DFT results

Q: What does GGA-PBEsol give for GaN2Sc [P3m1]?
A: The V/N is 12.7 A^3/atom.

Q: What does GGA-PBEsol give for GeSi4Sn5 [R3m] ((11-20) in-plane biaxial strain of -1%)?
A: The V/N is 26.8 A^3/atom.